Al₄In₃GaN₈ [Cm]; r2SCAN; theoretical band gap: 1.3 eV